{"compound": "monoclinic Ti2VC2N", "space_group": "No. 12", "method": "SOGGA11", "remark": "doubtful: the cell and its end members may not have kept one structure", "energy of mixing from Ti3C2N and V3C2N in the Immm structure [meV/atom]": 8.187}